Calculated properties

## WF6 + CH3CH2OH → W(CH3CH2O)F5 + HF (gas-phase protonolysis)
ωB97X-D3(BJ) results
W-F distance (reacting bond in the first reactant): 1.84 Å
W-F Mayer bond order (reacting bond in the first reactant): 1.09
Hirshfeld charge on the W in the first reactant: 0.99 e
H-O distance (reacting bond in the second reactant): 0.96 Å
H-O Mayer bond order (reacting bond in the second reactant): 0.98